Computed values

Within PBEsol on HSE06 geometries, the point defect Re$_\text{i}$ in diamond cubic Si (charge 0, spin 1/2, about D2 symmetry, nucleus: Si with 4 Si at 2.32 to 2.39 Å and 1 Re at 2.45 Å, 2.45 Å from the atom with the most spin, mean of 4 alike) (remark: not a gapped ground state in this method; sensitive to the k-mesh; the isotropic part lacks core polarization) is found to have an isotropic hyperfine constant a(²⁹Si) of -5.72 MHz and a ²⁹Si anisotropic hyperfine parameter b (with A∥ = a + 2b) of -5.63 MHz.